Simulation summary

compound, case, theory, remark, result
the aqueous cleavage of the Ge-O bond of Ge(OH)3-OSiH3 (a cluster model of SiGe's oxide) by HF, "1 further explicit water, etchant at 1 mol/L, associative path", ωB97M-V/C-PCM//B3LYP-D4, this method missed its lab check; a structure keeps a stray imaginary mode, "ΔG(INT1, adduct) at 25 °C relative to separated reactants 4.6 kJ/mol"
"aqueous cleavage of the In-O bond of In(OH)2(H2O)-OZn(OH)(H2O)2 (a cluster model of an oxide of In, Ga, Zn or Sn, such as IGZO or ITO) by F⁻", "1 M etchant, 3 more waters treated explicitly, bond from the metal to the incoming group forms first", LC-ωPBE-D3(BJ)/SMD//B3LYP-D4, "this method missed its lab check; includes the metal's uptake of water; the metal may hold too few waters; forms with a further bridge, which can be much lower, were left out", "free energy of intermediate 1 (bond not yet cleaved, new ligand other than water bound to the metal) at 25 °C with respect to the separated reactants -1.1 kJ/mol; Gibbs energy ΔG at 25 °C of transition state 2 (2 hydrogen transfers) referenced to infinitely separated reactants 26.7 kJ/mol; relative Gibbs energy ΔG of INT2 (bond uncleaved, incoming non-water group bound to the metal, 25 °C, separated reactants as zero) 23.9 kJ/mol; Gibbs free energy of TS3 (In-O bond cleavage) relative to the separated reactants at 25 °C 29.6 kJ/mol"
cleavage of the Al–Sb bond by H3PO4 in water for the Al(OH)2(H2O)-SbH2 cluster model of AlSb, "1 M etchant, 3 more waters treated explicitly, bond from the metal to the incoming group forms first", ωB97M-V/C-PCM//B3LYP-D4, this method missed its lab check; includes the metal's uptake of water; the metal may hold too few waters, "free energy of intermediate 1 (bond not yet cleaved, new ligand other than water bound to the metal) at 25 °C with respect to the separated reactants -43.2 kJ/mol; Gibbs free energy change ΔG on going from the separated reactants to the second TS (Al–Sb scission) at 25 °C -20.4 kJ/mol; Gibbs energy of the second intermediate relative to the separated reactants (with the bond broken and a new group other than water on the metal, 25 °C) -45.1 kJ/mol; relative Gibbs energy of the third transition state (hydrogen transfer, 25 °C, separated reactants = 0) -44.6 kJ/mol"
aqueous-phase scission of the molybdenum–oxygen bond in MoO2(OH)-OMoO2OH (a molecular model for MoO3) by the H2PO4⁻ ion, "1 M etchant, 3 more waters treated explicitly, bond from the metal to the incoming group forms first", r2SCAN-D4/SMD//B3LYP-D4, "this method missed its lab check; includes the metal's uptake of water; the metal may hold too few waters; forms with a further bridge, which can be much lower, were left out", "free energy of intermediate 1 (bond not yet cleaved, new ligand other than water bound to the metal) at 25 °C with respect to the separated reactants -54.0 kJ/mol; Gibbs free energy change from the isolated reactants to the second transition state (hydrogen transfer) at 25 °C -25.5 kJ/mol; relative Gibbs energy ΔG of INT2 (bond uncleaved, incoming non-water group bound to the metal, 25 °C, separated reactants as zero) -39.2 kJ/mol; Gibbs free energy of TS3 (Mo-O bond cleavage) relative to the separated reactants at 25 °C -16.8 kJ/mol"